formula, symmetry, system, functional, result
NbSeO₄, "Pmm2, #25", -, r2SCAN+rVV10, calculated bandgap 0.94 eV
B₂O₂S, "C2, #5", -, r2SCAN+rVV10, ΔE_f -1.83 eV per atom
ScMoO₂, "P1̄, #2", no spin, r²SCAN, mass per unit volume 5.71 g/cm³; cohesive energy E_c 6.41 eV per atom; total DOS at the Fermi energy 0.111 per eV per atom
BiFe3O6, P212121, -, r2SCAN+U+rVV10, magnetization M 0.00 Bohr magnetons per atom